compound  space group  method  frequency of the highest optical mode at q = 0 neglecting LO–TO splitting [cm-1]
PdLa2O4  Cmce, No. 64  r2SCAN  572
Ti3SiN  Cmcm  r2SCAN  605
lautite (CuAsS)  Pnma  r2SCAN  370
Ta2V2C3  C2/m  r2SCAN  733
GaBaN  Cmcm, No. 63  r²SCAN+rVV10  717
vanadium diselenide  P6_3/mmc, No. 194  r²SCAN+rVV10  350